Simulation summary

[PET-OMat-S (machine-learned potential)] Ga3PAs2 (C2/m), C2/m order with 50% unlike pairs (remark: doubtful): energy relative to the C2/m order with 56% unlike pairs = -1.616 meV/atom